Simulation summary

SevenNet-0 (machine-learned potential) predicts that BaSiN2O8 (space group C2/m, #12) (remark: without LO-TO splitting) has a highest phonon wavenumber at q = 0 (without LO–TO splitting) of 1120 cm⁻¹.

SevenNet-0 (machine-learned potential) predicts that SnInTi4 (space group P-6m2, #187) (remark: without LO-TO splitting) has a highest phonon wavenumber at q = 0 (without LO–TO splitting) of 228 cm⁻¹.

MACE-MPA-0 (machine-learned potential) predicts that SnCuMn2S4 (space group I-42m, #121) (remark: without LO-TO splitting) has a highest phonon wavenumber at q = 0 (without LO–TO splitting) of 264 cm⁻¹.

PET-OMat-S (machine-learned potential) predicts that Ni3ZrSi2 (space group C2/m, #12) (remark: without LO-TO splitting) has a highest phonon wavenumber at q = 0 (without LO–TO splitting) of 450 cm⁻¹.

DFT-r2SCAN predicts that AlPd2Mn2Ti2Ge (space group P-4m2, #115) (remark: without LO-TO splitting) has a highest phonon wavenumber at q = 0 (without LO–TO splitting) of 337 cm⁻¹.

r2SCAN+D3(BJ) predicts that C8H7Cl4N2O2 (space group P21/m) (at 3 GPa) (remark: without LO-TO splitting) has a highest phonon wavenumber at q = 0 (without LO–TO splitting) of 3553 cm⁻¹.

DFT (LDA) gives YCo2P2 (space group I4/mmm) (remark: without LO-TO splitting) a highest phonon wavenumber at q = 0 (without LO–TO splitting) of 399 cm⁻¹.

DFT-PBEsol gives InBN2 (space group P3m1) (on the lattice of GaBN2) (remark: without LO-TO splitting) a highest phonon wavenumber at q = 0 (without LO–TO splitting) of 1395 cm⁻¹.

SevenNet-l3i5 (machine-learned potential) gives FeCo4Pt6Zn (space group Pmm2) (remark: without LO-TO splitting) a highest phonon wavenumber at q = 0 (without LO–TO splitting) of 284 cm⁻¹.

DFT-r2SCAN gives PtK2I3Br (space group Amm2, #38) (remark: without LO-TO splitting) a highest phonon wavenumber at q = 0 (without LO–TO splitting) of 201 cm⁻¹.

DFT-r2SCAN predicts that CdAu5Pd6 (space group P2/m, #10) (remark: without LO-TO splitting) has a highest phonon wavenumber at q = 0 (without LO–TO splitting) of 185 cm⁻¹.

MACE-MPA-0 (machine-learned potential) gives CoIrHf6 (space group I4/mmm, #139) (remark: without LO-TO splitting) a highest phonon wavenumber at q = 0 (without LO–TO splitting) of 129 cm⁻¹.

MACE-MPA-0 (machine-learned potential) predicts that Cr2Mo3HfN6 (space group P3m1, #156) (remark: without LO-TO splitting) has a highest phonon wavenumber at q = 0 (without LO–TO splitting) of 570 cm⁻¹.

DFT (LDA) gives MgNi2Al (space group P4/mmm) (remark: without LO-TO splitting) a highest phonon wavenumber at q = 0 (without LO–TO splitting) of 346 cm⁻¹.

PET-OMat-S (machine-learned potential) predicts that CoAu2GeS4 (space group Pmn2_1, #31) (remark: not the ground state; doubtful: it relaxed to a cell whose proportions differ from the given one's by over 8%; without LO-TO splitting) has a highest phonon wavenumber at q = 0 (without LO–TO splitting) of 352 cm⁻¹.

DFT-HSE06 predicts that MoV3C4 (space group P4/mmm, #123) (remark: without LO-TO splitting) has a highest phonon wavenumber at q = 0 (without LO–TO splitting) of 723 cm⁻¹.

PET-OMat-S (machine-learned potential) gives Zn2Pd2AgAu2 (space group C2/m, #12) (remark: without LO-TO splitting) a highest phonon wavenumber at q = 0 (without LO–TO splitting) of 195 cm⁻¹.

rVV10 predicts that C2H5Cl (space group P2_1/c, #14) (at 3 GPa) (remark: without LO-TO splitting) has a highest phonon wavenumber at q = 0 (without LO–TO splitting) of 3117 cm⁻¹.

DFT-PBEsol gives HfScP2 (space group R-3m, #166) (remark: without LO-TO splitting) a highest phonon wavenumber at q = 0 (without LO–TO splitting) of 362 cm⁻¹.

MACE-MPA-0 (machine-learned potential) predicts that MgBaS2 (space group Pmmn, #59) (remark: without LO-TO splitting) has a highest phonon wavenumber at q = 0 (without LO–TO splitting) of 317 cm⁻¹.

PET-OMat-S (machine-learned potential) gives Au8Ni (space group I4/mmm, #139) (remark: without LO-TO splitting) a highest phonon wavenumber at q = 0 (without LO–TO splitting) of 139 cm⁻¹.

MACE-MPA-0 (machine-learned potential) predicts that Mo5Sc (space group C2/m, #12) (remark: without LO-TO splitting) has a highest phonon wavenumber at q = 0 (without LO–TO splitting) of 268 cm⁻¹.

SOGGA predicts that PbCdSe2 (space group I-42d) (remark: without LO-TO splitting) has a highest phonon wavenumber at q = 0 (without LO–TO splitting) of 175 cm⁻¹.

PET-OMat-S (machine-learned potential) gives Al4Ga2As3N3 (space group P3m1, #156) (remark: without LO-TO splitting) a highest phonon wavenumber at q = 0 (without LO–TO splitting) of 681 cm⁻¹.